First-principles data

clean W(110) compared with amorphous SiO2 with an OH density of 4.1 nm⁻², initial uptake of (cyclopentadienyl)tris(dimethylamido)hafnium after the inhibitor acetic acid (100 Pa; a layer with a one-molecule gap in each cell wherever it stays), P_prec = 10 Pa by transition-state theory on rev-vdW-DF2//r2SCAN+rVV10 (no better than guessing on published processes) (remark: this method missed its lab check on sticking probabilities; first steps on ideal surfaces, not a film's selectivity; one patch of a glass that a learned potential made; the slab has a lower form; this approach missed its lab check on selectivity; uptake on SiO2 is rough; uptake on W(110) may be too low) -> log10[uptake rate on W(110) / uptake rate on SiO2] at 150 °C -27.5